Simulation summary

DFT (r2SCAN) predicts that Hf4NbSn3 [No. 140] has an average Bader charge of Hf of 1.01 e, an average Bader charge of Nb of 0.41 e and an average Bader charge of Sn of -1.48 e. DFT (r2SCAN) gives Ga3Ta2Zr3 [No. 193] an average Bader charge of Zr of 1.17 e, an average Bader charge of Ta of 0.41 e and an average Bader charge of Ga of -1.45 e. DFT (r2SCAN) predicts that La2Pd2Sn [P4/mbm] has an average Bader charge of La of 1.46 e, an average Bader charge of Pd of -1.11 e and an average Bader charge of Sn of -0.71 e. r²SCAN+rVV10 gives MoSb2Y6 [No. 189] an average Bader charge of Y of 1.31 e, an average Bader charge of Mo of -3.62 e and an average Bader charge of Sb of -2.13 e. r²SCAN+rVV10 gives C18H21O6P [P1] an average Bader charge of C of 0.16 e, an average Bader charge of H of 0.06 e, an average Bader charge of P of 3.58 e and an average Bader charge of O of -1.29 e. DFT (r2SCAN) gives GdCmS3 [No. 62] an average Bader charge of Gd of 1.92 e, an average QTAIM charge on Cm of 1.86 e and an average Bader charge of S of -1.26 e. DFT (r2SCAN) predicts that AgCs3F9Na2 [No. 164] has an average Bader charge of Cs of 0.92 e, an average Bader charge of Na of 0.90 e, an average Bader charge of Ag of 1.70 e and an average Bader charge of F of -0.70 e. DFT (r2SCAN) predicts that Al2CCuTa3 [No. 227] has an average Bader charge of Ta of 0.91 e, an average Bader charge of Cu of -2.00 e, an average Bader charge of Al of 0.67 e and an average Bader charge of C of -2.09 e.